Q: What does DFT-LDA give for Pt1 S4 Sn1 [C2/m, monoclinic] (remark: doubtful: the gap is so narrow that the bands may be inverted)?
A: The electron band mass is 0.36 m_e.

Q: What does r2SCAN meta-GGA give for the Mg$_{\mathrm{Sc}}$ defect in O7 Sc2 Ti2 [C2/m, monoclinic] (25% Mg doping)?
A: The total magnetization of the cell is 1 μ_B and the maximum site-projected spin moment is 0.149 μ_B.